Computed values

orthorhombic Sr3AlSb3 [Cmce, #64], Sb-on-Al antisite defect (Sb_Al)
functional: r2SCAN+rVV10 with HSE06 band edges
emission FWHM at room temperature for electron capture in charge state +1: 0.24 eV

Rb3Ac2BiS6 [C2/m], Ac on Rb's site, site 4g at 0 0.33 0
functional: r2SCAN+rVV10 with HSE06 band edges
remark: further charges may be stable
spectral width of the emission at room temperature (h⁺ capture, initial q = +1): 0.54 eV

cubic barium aluminum niobate [Fm-3m, #225], missing Ba atom (v_Ba)
functional: r2SCAN with HSE06 band edges
remark: further charges may be stable
emission FWHM at room temperature for electron capture in charge state -1: 0.64 eV

chalcopyrite MgSnAs2, Sb atom occupying a Sn lattice site (Sb_Sn)
functional: r2SCAN+rVV10 with HSE06 band edges
spectral width of the emission at room temperature (h⁺ capture, initial q = 0): 0.24 eV

double perovskite barium yttrium tantalate [Fm-3m, #225], N atom occupying an O lattice site (N_O)
functional: r2SCAN with HSE06 band edges
remark: further charges may be stable; The perfect crystal gains by a distortion that a defect or a carrier set off in another calculation, so it is probably unstable at 0 K, and these numbers are for the undistorted form
emission FWHM at room temperature for electron capture in charge state 0: 0.68 eV

monoclinic CuBSeS [Cc, #9], F atom occupying a Se lattice site (F_Se)
functional: r2SCAN with HSE06 band edges
spectral width of the emission at room temperature (h⁺ capture, initial q = 0): 0.37 eV

monoclinic Ba3NF3 [P21/m, #11], C atom occupying a N lattice site (C_N)
functional: r2SCAN with HSE06 band edges
spectral width of the emission at room temperature (h⁺ capture, initial q = -1): 0.46 eV

Sr2ScSbO6 [P21/c], N on O's site, site 4e at 0.31 0.23 0.03
functional: r2SCAN with HSE06 band edges
emission FWHM at room temperature for electron capture in charge state 0: 0.67 eV

calcium oxide, N atom occupying an O lattice site (N_O)
functional: r2SCAN with HSE06 band edges
emission FWHM at room temperature for electron capture in charge state 0: 0.57 eV

tetragonal strontium gallium tantalate [I4/m, #87], Mg atom occupying a Ga lattice site (Mg_Ga)
functional: r2SCAN with HSE06 band edges
emission FWHM at room temperature for electron capture in charge state 0: 0.67 eV

orthorhombic CsAs2Se3 [Pnma, #62], F atom occupying a Se lattice site (F_Se), crystallographic site 8d, x/a = 0.12, y/b = 0.51, z/c = 0.34
functional: r2SCAN+rVV10 with HSE06 band edges
spectral width of the emission at room temperature (h⁺ capture, initial q = 0): 0.48 eV

cubic Mg4P6N12S [I-43m, #217], missing Mg atom (v_Mg)
functional: r2SCAN with HSE06 band edges
emission FWHM at room temperature for electron capture in charge state -1: 0.54 eV

tetragonal ordered Cd0.25Zn0.75Se [P-4m2, #115], Se-on-Cd antisite defect (Se_Cd)
functional: r2SCAN+rVV10 with HSE06 band edges
spectral width of the emission at room temperature (h⁺ capture, initial q = -1): 0.54 eV

monoclinic TiGe2O6 [C2/c, #15], Ge-on-Ti antisite defect (Ge_Ti)
functional: r2SCAN with HSE06 band edges
remark: further charges may be stable
emission FWHM at room temperature for electron capture in charge state +1: 0.72 eV

cubic Y3ScO6 [Ia-3, #206], Zr atom occupying a Sc lattice site (Zr_Sc)
functional: r2SCAN with HSE06 band edges
remark: further charges may be stable
spectral width of the emission at room temperature (h⁺ capture, initial q = 0): 0.64 eV

monoclinic Pb2NbO2(SeO3)2Cl [P21, #4], Pb-on-Nb antisite defect (Pb_Nb)
functional: r2SCAN with HSE06 band edges
remark: further charges may be stable
emission FWHM at room temperature for electron capture in charge state 0: 0.61 eV